According to r²SCAN+rVV10, Mg12Zn3MoTe16 [I-42m] has a bulk modulus of 40 GPa. At the PBEsol level, CeThO4 [P4/mmm] shows a bulk modulus of 196 GPa. According to r²SCAN, Na3Sc8Zr3S16 [P63/mmc] has a bulk modulus of 66 GPa. According to r²SCAN, Cu2Mo4O13 [P-1] has a bulk modulus of 37 GPa. According to r²SCAN+rVV10, NiAuGa [P4mm] has a bulk modulus of 169 GPa. At the r²SCAN+rVV10 level, Ag2MgP2S6 [C2/c] shows a bulk modulus of 41 GPa. According to r²SCAN+rVV10, Cu2WTe4 [Pban] has a bulk modulus of 26 GPa. According to r²SCAN, IrSn2 [Cmce] has a bulk modulus of 135 GPa. At the r²SCAN level, NiCuAl3 [P-3m1] shows a bulk modulus of 132 GPa. At the r²SCAN level, Ni4Be2Zn2Si [I4mm] shows a bulk modulus of 173 GPa. According to r²SCAN+rVV10, ordered CuTe0.5Se0.25S0.25 [I-42m] has a bulk modulus of 77 GPa. At the r²SCAN level, Cu2CdGeSe2S2 [C2] shows a bulk modulus of 70 GPa. At the r²SCAN+U level, NaLa2SbO6 [P21/c] shows a bulk modulus of 105 GPa. According to r²SCAN, La2CuScO6 [P21/c] has a bulk modulus of 161 GPa. At the r²SCAN level, CoIr2Al3 [P4/mmm] shows a bulk modulus of 228 GPa. According to r²SCAN+rVV10, Mg2RhAgSb2 [P-4m2] has a bulk modulus of 83 GPa. At the r²SCAN level, NaGe2 [C2/m] shows a bulk modulus of 33 GPa. According to r²SCAN, PrOsSi [Pnma] has a bulk modulus of 133 GPa. According to r²SCAN, Y2Tc3Ga [P63/mmc] has a bulk modulus of 150 GPa. According to r²SCAN, Ga6AlTcSi8O28 [P1] has a bulk modulus of 127 GPa. At the r²SCAN+rVV10 level, K2Sr14Ge3Te9 [R3] shows a bulk modulus of 32 GPa. At the r²SCAN level, CsCuHfSe3 [Cmcm] shows a bulk modulus of 38 GPa. At the r²SCAN level, Li2PbO3 [C2/c] shows a bulk modulus of 92 GPa. According to r²SCAN+rVV10, TlAl3V4O16 [R-3] has a bulk modulus of 71 GPa.